Calculated properties

Calculations on the monoanion [Ge(C$_{4}$H$_{4}$O$_{5}$)(OH)$_{3}$]⁻ in water solution (trigonal bipyramidal, singlet, ligand bound by 1 alcohol O and 1 carboxyl O, protonated at carboxyl O; ligand, in any protonation state: L-malate) with ωB97M-V/SMD//B3LYP-D4 with no outer waters yield a Ge–O(ligand alcohol) Wiberg bond index of 0.62, a Wiberg bond index (WBI) for Ge–O(carboxyl) of 0.42, a lowest Ge–hydroxide bond order (Wiberg) of 0.65 and a highest Wiberg bond index (WBI) between Ge and a hydroxide ligand of 0.72.
Calculations on the gas-phase ligand exchange Ti(CH3)Cl3 + Al(C2H5)3 → Ti(C2H5)Cl3 + Al(C2H5)2(CH3) with r²SCAN-D4//ωB97X-D3(BJ) (remark: not checked against measurements) yield a molar reaction enthalpy Δ$_{r}$H at T = 298 K of -14.8 kJ mol⁻¹.
Calculations on AlH(CH$_{3}$)$_{2}$ adsorbed on the CH$_{2}$CHCH$_{2}$-precovered (3.3 nm⁻²), Al/Co-terminated CoAl(110) surface (surface cell area 0.91 nm²) with RPBE//rev-vdW-DF2 (remark: the same calculation in rev-vdW-DF2 missed its lab check on clean surfaces) yield an E$_{ads}$ (negative if bound) of -1.16 eV.
Calculations on Si on Ru's site in a stack of amorphous Al2O3 between Ru(0001) electrodes (in the electrode's outer plane at interface 1, at a site bonded to 1 O + 9 Ru, 10.5×10¹³ per cm²) with DFT (r2SCAN) (remark: one site in one model) yield a nearest-neighbour distance of the Si atom (Si–O) of 1.670 Å and an atoms-in-molecules (AIM) net charge on the silicon atom of 1.06 e.
Calculations on C on P's site next to C on P's site in zinc-blende InP (F-43m) (charge +1, spin 1/2, about Cs symmetry, nucleus: P with 4 In at 2.54 to 2.60 Å, 2.56 Å from the atom with the most spin, mean of 2 alike) with PBEsol on HSE06 geometries (remark: this charge is never the stable one; the isotropic part lacks core polarization; in a test radical the isotropic part was over 25% off the all-electron value) yield a ³¹P isotropic hyperfine interaction a$_{iso}$ of 61.3 MHz and an axial hyperfine parameter b of phosphorus-31 (with A∥ = a + 2b) of 14.3 MHz.
With binary-encounter-Bethe (BEB) theory on G0W0 levels//ωB97X-D3(BJ), we obtain for gaseous As(NCO)3 (name: tris(isocyanato)arsine) (remark: not checked against measurements) a Maxwellian-averaged ionization rate coefficient at an electron temperature of 2 eV of 1.9e-16 m³/s, a Maxwellian-averaged ionization rate coefficient at an electron temperature of 3 eV of 2e-15 m³/s, a Maxwellian-averaged ionization rate coefficient at an electron temperature of 5 eV of 1.5e-14 m³/s and a Maxwellian-averaged ionization rate coefficient at an electron temperature of 10 eV of 9.3e-14 m³/s.
With r²SCAN molecular dynamics, we obtain for the recoil ejection of O from the surface of clean Cu(111) + 9.1 O/nm² (topmost O, bonded to 3 Cu atoms of the slab, initial velocity along the outward normal, 0.66 nm² supercell, T = 0 K) (remark: not checked against measurements) an estimated outward kinetic energy E$_{k}$ retained by the oxygen atom after ejection by a recoil of 6.88 eV of 0.19 eV and an estimated outward kinetic energy E$_{k}$ retained by the oxygen atom after ejection by a recoil of 9.214 eV of 2.65 eV.
With optB88-vdW//rev-vdW-DF2, we obtain for Ti(CH$_{3}$)Cl$_{3}$(ads) on C54-TiSi$_{2}$(111) (Si-term., 17.6 H/nm² preadsorbed) (surface cell area 1.36 nm²) (remark: the layer has a lower arrangement that the search missed; the search may have missed a lower arrangement of the layer; may include a further rebuilding of the surface; a rough estimate, and no saddle; the path's top lies elsewhere) an E$_{barrier}$ for adlayer penetration, from the gas phase of 0.09 eV.
Calculations on an Zr atom dissolved interstitially in amorphous TaC (starting positions at the largest voids, after relaxation, mean over sites) with DFT (r2SCAN) (remark: a learned potential made the glass) yield a QTAIM charge of Zr at the equilibrium position of 1.64 e, a volume enclosed by the zero-flux surfaces around Zr at its equilibrium site of 13.0 Å³, a magnetic moment of Zr at rest of 0 Bohr magnetons and a shortest Zr–X distance (X = any atom), relaxed geometry of 2.21 Å.
With r²SCAN on HSE06 geometries, we obtain for a pair made of copper on the zinc site and sodium on the zinc site in wurtzite ZnO (charge 0, spin 1, about Cs symmetry, nucleus: O with 1 Cu at 1.84 Å, 2 Zn at 1.97 Å and 1 Na at 2.25 Å, 1.84 Å from the atom with the most spin) (remark: the sign means little, as η is near 1) an eQV_zz/h at the ¹⁷O nucleus of -3.83 MHz.
With ωB97X-D3(BJ), we obtain for gaseous WO(NH2)Cl3 an electric dipole magnitude of 4.49 D.
With r²SCAN+rVV10, we obtain for N$_{2}$O on GaN(0001) with 75% of top Ga sites capped by NH$_{2}$ and 25% by NH$_{3}$ (intact molecule, surface coverage 0.95 nm^-2) (remark: the slab has an unscreened polarization field) a substrate deformation energy E$_{def}$,sub of 0.01 eV, an E$_{def}$(adsorbate) of 0.00 eV, an interaction energy between the deformed adsorbate and the deformed surface of -0.23 eV, a nonlocal correlation contribution to the adsorption energy (dispersion) of -0.12 eV, a change in zero-point energy upon adsorption of 0.01 eV and a largest harmonic wavenumber of the adsorbed species of 2343 1/cm.